Computed values

| Compound | Space group | Case | Method | Remark | Result |
|---|---|---|---|---|---|
| NbW$_{3}$ | Fm$\bar{3}$m, no. 225 | neutral niobium-site vacancy, tungsten-rich, 32 atoms/cell | r2SCAN | - | defect formation energy 4.26 eV |
| (0 0 1) Ag$_{3}$Te$_{2}$ surface | P$\bar{4}$2$_{1}$m, no. 113 | 10.2 Å thick film | BLYP | doubtful: it includes the strain energy of another functional's geometry | surface energy 0.11 J/m2 |
| ScCoH3 | Cmcm | (100) surface, 6.9 Å film | PBEsol+DMFT | - | calculated band gap 0.00 eV |
| Fe4Co6AlGa | C2/m | - | OFR2 | doubtful: it includes the strain energy of another functional's geometry | energy of mixing from Fe2Co3Al and Fe2Co3Ga in the Cmmm structure 0.038 meV/atom |
| Ba$_{2}$MgAu$_{4}$Si$_{3}$ | P$\bar{4}$m2, no. 115 | neutral interstitial nitrogen, 40-atom supercell, referenced to the pure elements | PBEsol | - | defect formation energy 0.17 eV |
| KRbReBr$_{6}$ | F$\bar{4}$3m, no. 216 | - | PBEsol | not the ground state | transverse speed of sound in a polycrystal 1.226 km/s; elastic Debye temperature 129.4 K; hole mass (harmonic mean over directions) 1.649 m_e |
| SrMgAu$_{2}$Ge$_{2}$ | C2/m, no. 12 | copper dopant on a gold site, substituted fraction x = 1/8 | r2SCAN+rVV10+SOC | - | density of states within about 0.4 eV of the Fermi level 0.375 states/eV per atom |
| Mg$_{2}$Nb$_{2}$O$_{7}$ | P$\bar{1}$, no. 2 | neutral magnesium-on-niobium antisite (6-fold site), supercell of 44 atoms | r2SCAN+D3(BJ)-ATM | - | net spin moment of the cell 3 μB; largest spin moment on one atom 1.295 μB |
| PbSnSSe | P2$_{1}$/m, no. 11 | - | TPSS | doubtful | hole mass (harmonic mean over directions) 0.149 m_e |
| CuZrBr$_{6}$ | C2, no. 5 | neutral zirconium-site vacancy, 32-atom supercell, referenced to the pure elements | LDA | doubtful: it includes the strain energy of another functional's geometry | defect formation energy 8.68 eV |
| Y$_{3}$Sc$_{3}$C$_{2}$ | C2, no. 5 | - | LDA | doubtful: it includes the strain energy of another functional's geometry | energy of formation -0.21 eV/atom |
| Cd$_{2}$Ge$_{2}$P$_{3}$As | C2, no. 5 | carbon dopant on an arsenic site, substituted fraction x = 1/4 | rev-vdW-DF2 | doubtful: it includes the strain energy of another functional's geometry | substitution energy 2.74 eV |
| Cs2TiP2 | Ibam | V substituting for Ti, 1 in 6 | HSEsol | - | calculated widest gap near the Fermi level 0.721 eV; calculated gap between filled and empty levels 0.721 eV; net spin moment of the cell 1 μB; largest spin moment on one atom 0.926 μB |
| Zr4MoIn3 | P4/mmm | neutral In vacancy (13-fold site), 32-atom cell | r2SCAN | - | mean outward shift of the defect site's first shell of neighbours -0.045 Å; largest shift of a host atom 0.177 Å |
| NbPd$_{2}$ | Fmmm, no. 69 | - | MS-B86bl | - | calculated band gap 0.00 eV |
| (1 0 0) Sr$_{2}$Ag$_{2}$In surface | C2/c, no. 15 | 20.5 Å thick film | r2SCAN | - | mean distance to the nearest neighbour 3.008 Å; distance between the film's outermost nuclei 18.72 Å; shortest distance between two atoms 2.825 Å |
| ordered Sr$_{0.8}$Ca$_{0.2}$S | I4/mmm, no. 139 | - | PET-OMAD-S (machine-learned potential) | - | volume 25.8 Å³/atom |
| B$_{4}$PAs$_{2}$Sb | Cm, no. 8 | - | PBEsol | - | longitudinal speed of sound in a polycrystal 7.620 km/s; transverse speed of sound in a polycrystal 4.865 km/s; elastic Debye temperature 660.7 K |
| (11$\bar{2}$0) YNi$_{2}$CuGa$_{4}$ surface | R$\bar{3}$m, no. 166 | 4.1 Å thick film | HSEsol | - | work function 4.47 eV |
| (10$\bar{1}$1) Pt$_{3}$Pd$_{2}$Zn$_{4}$ surface | P$\bar{3}$m1, no. 164 | 10.1 Å thick film | HISS | - | work function 4.42 eV |
| (1 0 0) BaGa$_{2}$Si$_{2}$ surface | Cmcm, no. 63 | 8.5 Å thick film | rev-vdW-DF2 | - | density of states within about 0.2 eV of the Fermi level 0.251 states/eV per atom |
| (1 1 0) RhPt$_{5}$Pd$_{4}$ surface | P4/mmm, no. 123 | 3.9 Å thick film | r2SCAN | - | density of states within about 0.2 eV of the Fermi level 1.581 states/eV per atom |
| Mg$_{2}$Pt$_{6}$B | P4/mmm, no. 123 | neutral interstitial oxygen, 36-atom supercell, referenced to the pure elements | PBEsol | - | defect formation energy -0.14 eV |
| (1 1 0) FeRh$_{5}$Ga$_{4}$ surface | P4/mmm, no. 123 | 8.4 Å thick film | HSE06 | doubtful: it includes the strain energy of another functional's geometry | surface energy 1.61 J/m2 |
| RbHgTlCl$_{6}$ | P312, no. 149 | neutral interstitial lithium, 27-atom supercell, referenced to the pure elements | MACE-MPA-0 (machine-learned potential) | - | defect formation energy -2.90 eV |
| Na3LiAu4Br8 | R-3m | - | RS-DDH | - | calculated band gap 5.11 eV |
| (1 0 0) HfNb$_{2}$IrO$_{8}$ surface | Cmmm, no. 65 | 10.2 Å thick film | r2SCAN | - | work function 5.43 eV |
| chalcopyrite zinc silicon diphosphide | I$\bar{4}$2d, no. 122 | - | r2SCAN | - | shear modulus (Hill average) 59.92 GPa; Young's modulus (Hill average) 148.2 GPa; elastic constant C11 149.4 GPa; elastic constant C12 62.31 GPa; elastic constant C13 67.90 GPa; elastic constant C33 148.1 GPa |
| dizirconium carbide (Zr$_{2}$C) | R$\bar{3}$m, no. 166 | (10$\bar{1}$1) slab, 11.3 Å thick film | WC | - | calculated band gap 0.00 eV |
| (1 1 0) Y$_{2}$NiZn surface | P4/mmm, no. 123 | 9.7 Å thick film | r2SCAN | - | work function 3.26 eV |
| InAuZrTe3 | Cmcm | (010) surface, 14.9 Å film | r2SCAN | - | density of states within about 0.2 eV of the Fermi level 0.115 states/eV per atom |
| PdAu3Al | C2/m | neutral N interstitial, 30-atom cell | HSE06 | - | density of states within about 0.4 eV of the Fermi level 0.238 states/eV per atom |